compound & space group & functional & result \\
\hline
orthorhombic tin(II) tungstate & - & r²SCAN+rVV10, averaged at 300 K & average hole effective mass 2.40 mₑ \\
CuPdRbS$_{5}$ & No. 11 & r²SCAN+rVV10, averaged at 300 K & average hole effective mass 1.26 mₑ \\
GeO$_{6}$Te$_{2}$ & No. 14 & r²SCAN, averaged at 300 K, over all directions & average hole effective mass 2.99 mₑ \\
Ba3TiO5 & I4/mcm & r²SCAN, averaged at 300 K, over all directions & average hole effective mass 1.45 mₑ \\
BiWSbO6 & C2 & r²SCAN+rVV10, without spin-orbit coupling, averaged at 300 K, over all directions & average hole effective mass 2.57 mₑ \\
AlCuSTe & No. 24 & r²SCAN+rVV10, without spin-orbit coupling, averaged at 300 K, over all directions & average hole effective mass 0.84 mₑ \\
Tl3TaSe2S2 & Fmm2 & r²SCAN+rVV10, averaged at 300 K & average hole effective mass 0.65 mₑ \\
Ca2Cu2HfS5 & C2/m & r²SCAN, without spin-orbit coupling, averaged at 300 K, over all directions & average hole effective mass 0.91 mₑ \\
La2ZnO4 & Pnma & r²SCAN, averaged at 300 K, over all directions & average hole effective mass 2.80 mₑ \\
perovskite holmium orthochromite & - & r²SCAN+rVV10, without spin-orbit coupling, averaged at 300 K, over all directions & average hole effective mass 4.51 mₑ \\
ordered AgIn$_{0.5}$Ga$_{0.5}$TeSe & No. 5 & r²SCAN, without spin-orbit coupling, averaged at 300 K, over all directions & average hole effective mass 0.71 mₑ \\
ordered SrZr$_{0.75}$Ti$_{0.25}$O$_{3}$ & No. 2 & r²SCAN+rVV10, without spin-orbit coupling, averaged at 300 K, over all directions & average hole effective mass 3.40 mₑ \\
MgO$_{9}$Sr$_{2}$Ti$_{3}$ & No. 123 & r²SCAN+rVV10, averaged at 300 K & average hole effective mass 1.92 mₑ \\
Ga$_{2}$GeS & No. 122 & a calculation of effective masses (r²SCAN on HSE06's structure, without spin-orbit coupling) & average hole effective mass 0.76 mₑ; smallest principal effective mass of holes 0.68 mₑ; m$_{h}$* along the heaviest direction 0.81 mₑ; m*$_{DOS}$,h 1.66 mₑ; vertical energy spacing from the valence band edge to the next band below 0.11 eV; minimum splitting between the top two valence bands near the VBM 0.02 eV \\
Al$_{2}$O$_{5}$Si & No. 58 & r²SCAN, averaged at 300 K, over all directions & average hole effective mass 4.06 mₑ \\
Ca2HfO4 & Pbam & r²SCAN+rVV10, averaged at 300 K & average hole effective mass 2.70 mₑ \\
Au$_{7}$PS$_{6}$ & No. 198 & r²SCAN, averaged at 300 K, over all directions & average hole effective mass 6.55 mₑ \\
ordered In$_{0.5}$GaAl$_{0.5}$O$_{3}$ & No. 8 & r²SCAN, averaged at 300 K, over all directions & average hole effective mass 3.39 mₑ \\
GaO$_{3}$Sc & No. 12 & r²SCAN, without spin-orbit coupling, averaged at 300 K, over all directions & average hole effective mass 3.10 mₑ \\
orthorhombic strontium tin oxide & No. 62 & r²SCAN, without spin-orbit coupling, averaged at 300 K, over all directions & average hole effective mass 2.06 mₑ \\
β-lithium metagallate & - & r²SCAN, averaged at 300 K, over all directions & average hole effective mass 1.94 mₑ \\
Mg$_{2}$N$_{3}$V & No. 36 & r²SCAN, averaged at 300 K, over all directions & average hole effective mass 1.58 mₑ \\
Al$_{2}$Ba$_{3}$P$_{4}$ & No. 62 & r²SCAN, without spin-orbit coupling, averaged at 300 K, over all directions & average hole effective mass 1.44 mₑ \\
ordered CdSn$_{0.5}$Si$_{0.5}$P$_{2}$ & No. 82 & a calculation of effective masses (r²SCAN on HSE06's structure, without spin-orbit coupling) & average hole effective mass 0.58 mₑ; smallest principal effective mass of holes 0.51 mₑ; m$_{h}$* along the heaviest direction 0.63 mₑ; m*$_{DOS}$,h 1.05 mₑ; vertical energy spacing from the valence band edge to the next band below 0.10 eV; minimum splitting between the top two valence bands near the VBM 0.04 eV \\
ilmenite sodium metabismuthate & No. 148 & r²SCAN, averaged at 300 K, over all directions & average hole effective mass 11.94 mₑ \\